{"formula": "HfIr₂", "sg": "I4₁/amd, No. 141", "xc": "r²SCAN", "elastic shear modulus [GPa]": 126, "Young's modulus (Y) [GPa]": 325}
{"formula": "BaAl₂Te₄", "sg": "P4/nbm, No. 125", "xc": "r2SCAN+rVV10", "elastic shear modulus [GPa]": 16, "Young's modulus (Y) [GPa]": 40}
{"formula": "NiSc7Br12", "sg": "R-3", "xc": "r2SCAN+rVV10", "elastic shear modulus [GPa]": 22, "Young's modulus (Y) [GPa]": 54}
{"formula": "CaHgO₂", "sg": "R3̄m, No. 166", "xc": "r²SCAN", "elastic shear modulus [GPa]": 17, "Young's modulus (Y) [GPa]": 47}
{"formula": "B2 LiMg", "sg": "Pm-3m", "xc": "r²SCAN", "elastic shear modulus [GPa]": 18, "Young's modulus (Y) [GPa]": 44}
{"formula": "Ag₂MgSiTe₄", "sg": "I4̄2m, No. 121", "xc": "r2SCAN+rVV10", "elastic shear modulus [GPa]": 14, "Young's modulus (Y) [GPa]": 37}
{"formula": "Zr₂Cu₂Ga₃", "sg": "Cmcm, No. 63", "xc": "r2SCAN+rVV10", "elastic shear modulus [GPa]": 79, "Young's modulus (Y) [GPa]": 198}
{"formula": "KRh₂Ge₂", "sg": "I4/mmm, No. 139", "xc": "r²SCAN", "elastic shear modulus [GPa]": 34, "Young's modulus (Y) [GPa]": 80}
{"formula": "Cs2PtSb2", "sg": "Cmcm", "xc": "r2SCAN+rVV10", "elastic shear modulus [GPa]": 8, "Young's modulus (Y) [GPa]": 21}
{"formula": "KCa₂₆O₂₇", "sg": "Fm3̄m, No. 225", "xc": "r²SCAN", "elastic shear modulus [GPa]": 74, "Young's modulus (Y) [GPa]": 182}
{"formula": "Bi₃RuTa₁₂O₃₆", "sg": "P1, No. 1", "xc": "r²SCAN", "elastic shear modulus [GPa]": 74, "Young's modulus (Y) [GPa]": 179}
{"formula": "Ag2HgSiTe3S", "sg": "Cm", "xc": "r2SCAN+rVV10", "elastic shear modulus [GPa]": 12, "Young's modulus (Y) [GPa]": 32}
{"formula": "Y₉In₃N₂", "sg": "P3̄m1, No. 164", "xc": "r²SCAN", "elastic shear modulus [GPa]": 44, "Young's modulus (Y) [GPa]": 109}
{"formula": "Zr₂ZnAl₃", "sg": "Cmmm, No. 65", "xc": "r²SCAN", "elastic shear modulus [GPa]": 79, "Young's modulus (Y) [GPa]": 190}
{"formula": "Ru (ruthenium)", "xc": "r²SCAN", "elastic shear modulus [GPa]": 210, "Young's modulus (Y) [GPa]": 522, "experiment": "shear modulus 173 GPa (hcp), Young's modulus 422 GPa (hcp)"}
{"formula": "BaGeF6", "sg": "R-3m", "xc": "r²SCAN", "elastic shear modulus [GPa]": 28, "Young's modulus (Y) [GPa]": 72}